First-principles data

We ran r²SCAN on BaMg2Zn [Cmcm] and found that its 5d-projected local density of states at the Fermi level per eV per barium atom is 1.13 and its 3d-projected local density of states at the Fermi level per eV per zinc atom is 0.004. We ran r²SCAN on Ni6Sc12Te [Im-3] and found that its 3d-projected local density of states at the Fermi level per eV per scandium atom is 0.79, its 3d-projected local density of states at the Fermi level per eV per nickel atom is 0.32, its 5s-projected local density of states at the Fermi level per eV per tellurium atom is 0.028 and its 5p-projected local density of states at the Fermi level per eV per tellurium atom is 0.078. We ran r²SCAN on Ta2GaN [P63/mmc] and found that its 5d-projected local density of states at the Fermi level per eV per tantalum atom is 0.47, its 4s-projected local density of states at the Fermi level per eV per gallium atom is 0.042, its 4p-projected local density of states at the Fermi level per eV per gallium atom is 0.064 and its 2p-projected local density of states at the Fermi level per eV per nitrogen atom is 0.086. We ran r²SCAN on Ga3Sr3Zn8 [C2/m] and found that its 4d-projected local density of states at the Fermi level per eV per strontium atom is 0.56, its 3d-projected local density of states at the Fermi level per eV per zinc atom is 0.008, its 4s-projected local density of states at the Fermi level per eV per gallium atom is 0.040 and its 4p-projected local density of states at the Fermi level per eV per gallium atom is 0.47. We ran r²SCAN on Au2Cu3Si [Cm] and found that its 3d-projected local density of states at the Fermi level per eV per copper atom is 0.093, its 5d-projected local density of states at the Fermi level per eV per gold atom is 0.095 and its 3p-projected local density of states at the Fermi level per eV per silicon atom is 0.47. We ran r²SCAN on PtAl4Ge [P4/mmm] and found that its 5d-projected local density of states at the Fermi level per eV per platinum atom is 0.045, its 3p-projected local density of states at the Fermi level per eV per aluminum atom is 0.13, its 4s-projected local density of states at the Fermi level per eV per germanium atom is 0.038 and its 4p-projected local density of states at the Fermi level per eV per germanium atom is 0.21. We ran r²SCAN on O4PdTi [Cmmm] and found that its 4d-projected local density of states at the Fermi level per eV per palladium atom is 0.033, its 3d-projected local density of states at the Fermi level per eV per titanium atom is 0.009 and its 2p-projected local density of states at the Fermi level per eV per oxygen atom is 0.017. We ran r²SCAN on Au2Cu3Zn6 [Imm2] and found that its 3d-projected local density of states at the Fermi level per eV per copper atom is 0.071, its 5d-projected local density of states at the Fermi level per eV per gold atom is 0.061 and its 3d-projected local density of states at the Fermi level per eV per zinc atom is 0.005. We ran r²SCAN on Rh8GeSb2 [Immm] and found that its 4d-projected local density of states at the Fermi level per eV per rhodium atom is 0.40, its 4s-projected local density of states at the Fermi level per eV per germanium atom is 0.021, its 4p-projected local density of states at the Fermi level per eV per germanium atom is 0.11, its 5s-projected local density of states at the Fermi level per eV per antimony atom is 0.010 and its 5p-projected local density of states at the Fermi level per eV per antimony atom is 0.15. When Cu2HgSe3SnTe [Cm] is calculated with r²SCAN+rVV10, the 3d-projected local density of states at the Fermi level per eV per copper atom is 0.023, the 5d-projected local density of states at the Fermi level per eV per mercury atom is 0.002, the 5s-projected local density of states at the Fermi level per eV per tin atom is 0.002, the 5p-projected local density of states at the Fermi level per eV per tin atom is 0.002, the 5s-projected local density of states at the Fermi level per eV per tellurium atom is 0.00 and the 5p-projected local density of states at the Fermi level per eV per tellurium atom is 0.025. We ran r²SCAN on Ag2Pd3Pt3 [C2/m] and found that its 4d-projected local density of states at the Fermi level per eV per palladium atom is 1.33, its 5d-projected local density of states at the Fermi level per eV per platinum atom is 1.52 and its 4d-projected local density of states at the Fermi level per eV per silver atom is 0.16. When La2Rh4Ge3Bi [P-4m2] is calculated with r²SCAN, the 6p-projected local density of states at the Fermi level per eV per bismuth atom is 0.28. We ran r²SCAN on Ba5Pt2Ag [I4/mcm] and found that its 5d-projected local density of states at the Fermi level per eV per barium atom is 0.70, its 5d-projected local density of states at the Fermi level per eV per platinum atom is 0.10 and its 4d-projected local density of states at the Fermi level per eV per silver atom is 0.025. When WRu5 [Amm2] is calculated with r²SCAN, the 5d-projected local density of states at the Fermi level per eV per tungsten atom is 0.68 and the 4d-projected local density of states at the Fermi level per eV per ruthenium atom is 0.81. We ran r²SCAN on C2GeNb3 [P63/mmc] and found that its 4d-projected local density of states at the Fermi level per eV per niobium atom is 0.69, its 4s-projected local density of states at the Fermi level per eV per germanium atom is 0.075, its 4p-projected local density of states at the Fermi level per eV per germanium atom is 0.26 and its 2p-projected local density of states at the Fermi level per eV per carbon atom is 0.13. We ran r²SCAN on AlAu2LaSi [P4/nmm] and found that its 5d-projected local density of states at the Fermi level per eV per lanthanum atom is 0.61, its 4f-projected local density of states at the Fermi level per eV per lanthanum atom is 0.093, its 5d-projected local density of states at the Fermi level per eV per gold atom is 0.088, its 3p-projected local density of states at the Fermi level per eV per aluminum atom is 0.28 and its 3p-projected local density of states at the Fermi level per eV per silicon atom is 0.31.